Computed values

amorphous InGaZnO4, O atom (bonded to 2 In and 2 Zn at 1.87 to 2.30 Å), defect-free, quenched sample 8
functional: r2SCAN with semicore states
remark: such values missed their lab check; a learned potential made the glass
C_Q (e²qQ/h) of ¹⁷O: -2.56 MHz